DFT results

1. Tl3Tb2ErSe6 [C2/m]: r²SCAN+rVV10 energy offset between the first and second valence bands 1.01 eV
2. ZnGa2TeS3 [P1]: r2SCAN meta-GGA energy offset between the first and second valence bands 0.28 eV
3. Cl<sub>5</sub>K<sub>2</sub>OTc [Pnma]: r²SCAN+rVV10 energy offset between the first and second valence bands 0.00 eV
4. He2CaZrF6 [Fm-3m]: r2SCAN meta-GGA energy offset between the first and second valence bands 0.00 eV
5. C<sub>7</sub>H<sub>14</sub>N<sub>4</sub>O<sub>3</sub> [P-1]: r²SCAN+rVV10 energy offset between the first and second valence bands 0.01 eV
6. La<sub>4</sub>O<sub>12</sub>Zr<sub>3</sub> [P1]: r2SCAN meta-GGA energy offset between the first and second valence bands 0.02 eV
7. Li<sub>2</sub>MgSe<sub>4</sub>Te [Imma]: r2SCAN meta-GGA energy offset between the first and second valence bands 0.25 eV
8. CsLaZn2Br8 [R-3]: r²SCAN+rVV10 energy offset between the first and second valence bands 0.00 eV
9. Br<sub>6</sub>MgNaPm [P-31c]: r²SCAN+rVV10 energy offset between the first and second valence bands 0.03 eV
10. Ca<sub>4</sub>GeN<sub>4</sub> [P-1]: r2SCAN meta-GGA energy offset between the first and second valence bands 0.01 eV
11. C<sub>14</sub>H<sub>11</sub>NO<sub>2</sub> [P-1]: r²SCAN+rVV10 energy offset between the first and second valence bands 0.00 eV
12. H<sub>6</sub>MgRb<sub>2</sub>Sr [Fm-3m]: r2SCAN meta-GGA energy offset between the first and second valence bands 0.00 eV
13. RbSSbSe [P-1]: r²SCAN+rVV10 energy offset between the first and second valence bands 0.23 eV
14. Ag<sub>6</sub>O<sub>7</sub>Si<sub>2</sub> [P2<sub>1</sub>]: r2SCAN meta-GGA energy offset between the first and second valence bands 0.00 eV
15. alpha-FeP<sub>4</sub>: r2SCAN meta-GGA energy offset between the first and second valence bands 0.02 eV
16. HgRb<sub>6</sub>Se<sub>4</sub> [P6<sub>3</sub>mc]: r²SCAN+rVV10 energy offset between the first and second valence bands 0.00 eV
17. BaPd<sub>2</sub>S<sub>3</sub> [P4<sub>1</sub>2<sub>1</sub>2]: r2SCAN meta-GGA energy offset between the first and second valence bands 0.05 eV
18. C13H13AgN2O2S [P-1, #2]: r²SCAN+rVV10 energy offset between the first and second valence bands 0.61 eV
19. Mg<sub>3</sub>MoN<sub>4</sub> [Pmn2<sub>1</sub>]: r2SCAN meta-GGA energy offset between the first and second valence bands 0.00 eV
20. O<sub>13</sub>P<sub>4</sub>Pb<sub>3</sub> [P-1]: r2SCAN meta-GGA energy offset between the first and second valence bands 0.00 eV
21. HgN2Br2 [C2/m]: r²SCAN+rVV10 energy offset between the first and second valence bands 0.27 eV
22. O<sub>7</sub>P<sub>2</sub>Sn [P2<sub>1</sub>/c]: r2SCAN meta-GGA energy offset between the first and second valence bands 0.00 eV
23. Ca<sub>2</sub>Cl<sub>8</sub>NaY [P2/m]: r²SCAN+rVV10 energy offset between the first and second valence bands 0.07 eV
24. C21H13BF2N2S [P-1]: r²SCAN+rVV10 energy offset between the first and second valence bands 0.00 eV